Simulation summary

At the r²SCAN+rVV10, for its lowest face level, Hf2Te in P4/nmm shows a surface energy γ of 0.24 J m-2 and a work function of 3.92 eV.
At the r²SCAN+U level, Ca5MnO6 in C2/m shows a G of 78 GPa and a Young's modulus E of 192 GPa.
At the r²SCAN+rVV10 level, Sr5Si2P in I4/mcm, No. 140 shows an average volume per atom of 30.5 A^3/atom.
At the r²SCAN+rVV10 level, stannite copper zinc silicon selenide shows a D_calc of 5.34 g/cm^3, an energy above the convex hull of competing phases of 6 meV per atom and a cohesive energy per atom of 3.67 eV/atom. In experiments on Cu2ZnSiSe4 (orthorhombic, Pmn21), the density is 5.22 g/cm³.